| formula | case | theory | remark | result |
|---|---|---|---|---|
| breaking of the Si-N bond in a cluster model of SiCN, Si(NH2)3-NHSi(CH3)3, on reaction with H3PO4 in the aqueous phase | with 3 extra explicit water molecules and 1 M etchant, via an associative route other than the lowest route identified | ωB97M-V/SMD//B3LYP-D4 | this method missed its lab check; ωB97M-V's Si-N barriers are far below those from measured etch rates | Gibbs energy barrier at 25 °C (largest rise from the reactants or any minimum reached first) 49.3 kJ/mol |
| the aqueous cleavage of the Si-N bond of Si(NH2)2F-NHSiH3 (a cluster model of silicon nitride) by acid hydrolysis with H3O⁺ | 4 further explicit waters, etchant at 1 mol/L, an alternative to the lowest path found, associative path | LC-ωPBE-D3(BJ)/SMD//B3LYP-D4 | this method missed its lab check; a structure keeps a stray imaginary mode; ωB97M-V's Si-N barriers are far below those from measured etch rates | Gibbs energy barrier at 25 °C (largest rise from the reactants or any minimum reached first) 32.2 kJ/mol |
| acid-mediated hydrolysis of the silicon–chlorine bond by aqueous H3O⁺ on a halogen-etched silicon surface modeled as a Si(SiH3)3–Cl cluster | associative attack at 1 molar etchant, with 3 more water molecules included explicitly | ωB97M-V/C-PCM//B3LYP-D4 | this method missed its lab check; probably too high, as the hydronium must stay beside the bond | Gibbs energy barrier at 25 °C (largest rise from the reactants or any minimum reached first) 94.3 kJ/mol; log10 of the Eyring rate per bond in s⁻¹ (25 °C, 1 mol/L of etchant) -3.7 |
| breaking of the Si-Ge bond in a cluster model of SiGe, SiH2(GeH3)-GeH3, on reaction with HCl in the aqueous phase | with 3 extra waters treated explicitly, 1 mol L⁻¹ preassembled etchant, direct pathway involving no adduct | PBE0-D3(BJ)/SMD//B3LYP-D4 | this method missed its lab check; rough, as its top isn't a saddle; ωB97M-V's barriers for Ge and SiGe are far above those from measured etch rates | Gibbs energy barrier at 25 °C (largest rise from the reactants or any minimum reached first) 118.2 kJ/mol; log10 of the Eyring rate per bond in s⁻¹ (25 °C, 1 mol/L of preassociated etchant) -7.9 |
| the aqueous cleavage of the Si-C bond of Si(CH2SiH3)2F-CH2SiH3 (a cluster model of SiC or SiCO) by water | 3 further explicit waters, in pure water, an alternative to the lowest path found, associative path | ωB97M-V/SMD//B3LYP-D4 | this method missed its lab check | Gibbs energy barrier at 25 °C (largest rise from the reactants or any minimum reached first) 186.7 kJ/mol |
| borosilicate glass Si-O scission by HF (aqueous, cluster model Si(OH)3-OB(OH)2) | with 3 extra explicit water molecules and 1 M etchant, via an associative route other than the lowest route identified | ωB97M-V/SMD//B3LYP-D4 | this method missed its lab check | Gibbs energy barrier at 25 °C (largest rise from the reactants or any minimum reached first) 66.1 kJ/mol |
| aqueous cleavage of the B-O bond of [B(OH)F2-OSiH3]⁻ (a cluster model of borosilicate glass) by H3PO4 | 3 additional explicit water molecules, 1 M etchant, direct pathway without an adduct, not the lowest path found | PBE0-D3(BJ)/SMD//B3LYP-D4 | this method missed its lab check | Gibbs energy barrier at 25 °C (largest rise from the reactants or any minimum reached first) 79.1 kJ/mol |
| breaking of the Si-O bond in a cluster model of SiO2, Si(OSiH3)F2-OSiH3, on reaction with H3PO4 in the aqueous phase | associative attack at 1 molar etchant, with 3 more water molecules included explicitly | LC-ωPBE-D3(BJ)/SMD//B3LYP-D4 | this method missed its lab check | Gibbs energy barrier at 25 °C (largest rise from the reactants or any minimum reached first) 61.6 kJ/mol; log10 of the Eyring rate per bond in s⁻¹ (25 °C, 1 mol/L of etchant) 2.0 |
| GeH(GeH3)(SiH3)-GeH3/H2O etch reaction (SiGe cluster model, Ge-Ge bond breaking, aqueous) | model with 3 extra explicit waters, reacting directly in pure water without forming an adduct | ωB97M-V/C-PCM//B3LYP-D4 | this method missed its lab check; a lower path may exist; ωB97M-V's barriers for Ge and SiGe are far above those from measured etch rates | Gibbs energy barrier at 25 °C (largest rise from the reactants or any minimum reached first) 195.8 kJ/mol; log10 of the Eyring rate per bond in s⁻¹ (25 °C, in pure water) -21.5 |
| Si–N bond cleavage in Si(NH2)3-NHSi(NH2)3 (silicon nitride cluster model) via acid hydrolysis with aqueous H3O⁺ | with 3 extra explicit water molecules and 1 M etchant, via an associative route other than the lowest route identified | r2SCAN-D4/SMD//B3LYP-D4 | this method missed its lab check; ωB97M-V's Si-N barriers are far below those from measured etch rates | Gibbs energy barrier at 25 °C (largest rise from the reactants or any minimum reached first) 52.1 kJ/mol |
| rupture of the Si–N linkage upon H2PO4⁻ attack on Si(NHSiH3)2(OH)–NHSiH3 (a molecular model of silicon nitride) in aqueous media | associative pathway, second alternative to the lowest one located, 3 additional explicit waters, etchant concentration 1 mol/L | ωB97M-V/SMD//B3LYP-D4 | this method missed its lab check; ωB97M-V's Si-N barriers are far below those from measured etch rates | Gibbs energy barrier at 25 °C (largest rise from the reactants or any minimum reached first) 73.5 kJ/mol |
| aqueous Ge–H oxidation of Ge(OH)3-H with peracetic acid as the oxidant | 3 more waters included explicitly, 1 mol dm⁻³ etchant, oxidation proceeds stepwise | r2SCAN-D4/SMD//B3LYP-D4 | this method missed its lab check; B3LYP-D4 and ωB97M-V disagree, so the saddle may be misplaced; ωB97M-V's barriers for Ge and SiGe are far above those from measured etch rates | Gibbs energy barrier at 25 °C (largest rise from the reactants or any minimum reached first) 74.7 kJ/mol; log10 of the Eyring rate per bond in s⁻¹ (25 °C, 1 mol/L of etchant) -0.3 |
| hydrolysis of the Si-Si bond in Si(SiH3)(OH)2-SiH3 (a cluster model of silicon) in aqueous solution | competing associative path, not the lowest found, 3 extra explicit waters, pure water | PBE0-D3(BJ)/SMD//B3LYP-D4 | this method missed its lab check | Gibbs energy barrier at 25 °C (largest rise from the reactants or any minimum reached first) 91.4 kJ/mol |
| aqueous cleavage of the Si-O bond of Si(OH)3-OSi(OH)3 (a cluster model of SiO2) by water (helped by NH4⁺) | associative attack at 1 molar etchant, with 3 more water molecules included explicitly | PBE0-D3(BJ)/SMD//B3LYP-D4 | this method missed its lab check | Gibbs energy barrier at 25 °C (largest rise from the reactants or any minimum reached first) 79.4 kJ/mol; log10 of the Eyring rate per bond in s⁻¹ (25 °C, 1 mol/L of etchant) -1.1 |
| Si-H bond breaking in Si(OH)3-H (etchant: HF, solvent: water) | associative attack at 1 molar etchant, with 3 more water molecules included explicitly | PBE0-D3(BJ)/SMD//B3LYP-D4 | this method missed its lab check | Gibbs energy barrier at 25 °C (largest rise from the reactants or any minimum reached first) 65.7 kJ/mol; log10 of the Eyring rate per bond in s⁻¹ (25 °C, 1 mol/L of etchant) 1.3 |
| Si–Cl bond scission by OH⁻(aq) in the SiH2(SiH3)–Cl cluster representing a halogen-etched Si surface | direct reaction in 1 M etchant without forming an adduct, 3 extra explicit solvent waters | PBE0-D3(BJ)/SMD//B3LYP-D4 | this method missed its lab check; rough, as its top isn't a saddle | Gibbs energy barrier at 25 °C (largest rise from the reactants or any minimum reached first) 31.3 kJ/mol; log10 of the Eyring rate per bond in s⁻¹ (25 °C, 1 mol/L of etchant) 7.3 |
| the aqueous cleavage of the Si-N bond of SiH-NH at a corner of the cage Si4(NH)6, whose other corners bear H (a cluster model of silicon nitride) by H3PO4 | 3 further explicit waters, etchant at 1 mol/L, direct path with no adduct | LC-ωPBE-D3(BJ)/SMD//B3LYP-D4 | this method missed its lab check; ωB97M-V's Si-N barriers are far below those from measured etch rates | Gibbs energy barrier at 25 °C (largest rise from the reactants or any minimum reached first) 14.4 kJ/mol; log10 of the Eyring rate per bond in s⁻¹ (25 °C, 1 mol/L of etchant) 10.3 |
| aqueous Sn–N bond cleavage by H2O2 (O–O bond intact) in the Sn(OH)3-NHSn(OH)3 cluster model of an oxidized tin nitride surface | 3 addl. explicit H2O, 1 M etchant, alt. path (not lowest found), ligand association at the metal first | r2SCAN-D4/SMD//B3LYP-D4 | this method missed its lab check; the metal has fewer neighbors than in many solids, so may react far more easily than its film; the metal may hold too few waters; ωB97M-V's barriers on metals are below measured ones; forms with a further bridge, which can be much lower, were left out | Gibbs energy barrier at 25 °C (largest rise from the reactants or any minimum reached first) 126.6 kJ/mol |
| Si(CH3)2(NH2)–NHSiH3 + H2O (aqueous Si–N cleavage, SiCN cluster model) | model with 3 extra explicit waters, reacting directly in pure water without forming an adduct | PBE0-D3(BJ)/SMD//B3LYP-D4 | this method missed its lab check; a lower path may exist; ωB97M-V's Si-N barriers are far below those from measured etch rates | Gibbs energy barrier at 25 °C (largest rise from the reactants or any minimum reached first) 117.1 kJ/mol; log10 of the Eyring rate per bond in s⁻¹ (25 °C, in pure water) -7.7 |
| aqueous-phase HCl attack cleaving the Zr–N linkage of the Zr(OH)3-NHZr(OH)3 cluster representing an oxidized zirconium nitride surface | 3 more waters included explicitly, 1 mol dm⁻³ etchant with its components already associated, metal first takes up the new ligand | LC-ωPBE-D3(BJ)/SMD//B3LYP-D4 | this method missed its lab check; rough, as its top isn't a saddle; the metal has fewer neighbors than in many solids, so may react far more easily than its film; the metal may hold too few waters; ωB97M-V's barriers on metals are below measured ones; forms with a further bridge, which can be much lower, were left out | Gibbs energy barrier at 25 °C (largest rise from the reactants or any minimum reached first) 68.2 kJ/mol; log10 of the Eyring rate per bond in s⁻¹ (25 °C, 1 mol/L of preassociated etchant) 0.8 |
| combined attack of HF and H3O⁺ on Si(OH)3–OB(OH)2 with Si–O bond rupture in water (molecular model of borosilicate glass) | 3 extra explicit H2O, [preassociated etchant] = 1 M, associative alternative to the lowest-energy path found | ωB97M-V/SMD//B3LYP-D4 | this method missed its lab check | Gibbs energy barrier at 25 °C (largest rise from the reactants or any minimum reached first) 58.5 kJ/mol |
| aqueous cleavage of the Si-O bond of SiF3-OB(OH)3⁻ (a cluster model of borosilicate glass) by water | microsolvated by 3 additional waters, in pure water, associative channel | PBE0-D3(BJ)/SMD//B3LYP-D4 | this method missed its lab check; rough, as its top isn't a saddle | Gibbs energy barrier at 25 °C (largest rise from the reactants or any minimum reached first) 27.7 kJ/mol; log10 of the Eyring rate per bond in s⁻¹ (25 °C, in pure water) 7.9 |
| breaking of the Si-O bond in a cluster model of SiO2, Si(OH)3-OSi(OSiH3)3, on reaction with HF in the aqueous phase | associative attack at 1 molar etchant, with 3 more water molecules included explicitly | ωB97M-V/SMD//B3LYP-D4 | this method missed its lab check | Gibbs energy barrier at 25 °C (largest rise from the reactants or any minimum reached first) 59.5 kJ/mol; log10 of the Eyring rate per bond in s⁻¹ (25 °C, 1 mol/L of etchant) 2.4; log10 of the second-order Eyring rate constant per bond in L mol⁻¹ s⁻¹ (25 °C, dilute limit) 2.4 |
| the aqueous oxidation of the Si-H bond of Si(OH)-H on an edge of a ten-atom cage cut from silicon and capped with H, as on a (100) face (a cluster model of silicon) by peracetic acid | 3 further explicit waters, etchant at 1 mol/L, multistep oxidation | PBE0-D3(BJ)/SMD//B3LYP-D4 | this method missed its lab check | Gibbs energy barrier at 25 °C (largest rise from the reactants or any minimum reached first) 82.7 kJ/mol; log10 of the Eyring rate per bond in s⁻¹ (25 °C, 1 mol/L of etchant) -1.7 |